DFT results

When Fe2VO5 (iron vanadium oxide) (#14) is calculated with DFT-HSE06, the mean altermagnetic splitting in HSE06 is 0.048 eV.